First-principles data

Task: estimate the GGA-PBEsol result for the calcium palladium germanide Ca2Pd2Ge [#43] (r2SCAN structure, axes c < a < b).
Answer: product ρλ of resistivity and mean free path (constant mean free path, along a) 41.6 ×10⁻¹⁶ Ω m², product ρλ of resistivity and mean free path (constant mean free path, along b) 30.3 ×10⁻¹⁶ Ω m², product ρλ of resistivity and mean free path (constant mean free path, along c) 96.7 ×10⁻¹⁶ Ω m² and product ρλ of resistivity and mean free path (constant mean free path, from the conductivity's mean over directions) 44.5 ×10⁻¹⁶ Ω m²

Q: What does TASK give for L12 NbZn3 (remark: not checked against measurements)?
A: The product ρλ of resistivity and mean free path (constant mean free path) is 15.0 ×10⁻¹⁶ Ω m².